Formula & Symmetry & Case & Theory & Result \\
\hline
ordered Sr$_2$Sb$_{0.5}$As$_{0.5}$ & No. 63 & - & HSEsol & volume 34.2 Å³/atom \\
Ca2Ni3Au & R-3m & - & DFT-HSE06 & elastic constant C33 155.3 GPa; elastic constant C44 37.22 GPa; Poisson's ratio (Hill average) 0.310; longitudinal speed of sound in a polycrystal 4.428 km/s; transverse speed of sound in a polycrystal 2.322 km/s; elastic Debye temperature 302.2 K \\
B$_5$N$_2$As$_3$ & No. 160 & - & DFT-r2SCAN & density 4.794 g/cm³; mean distance to the nearest neighbour 1.785 Å; lattice constant a 3.115 Å; lattice constant c 37.94 Å; mean distance from the B site to its first shell of neighbours 1.880 Å \\
BaZn3Al4 & P4/mmm & on the lattice of CaZn3Al4 & DFT-r2SCAN & calculated band gap 0.00 eV \\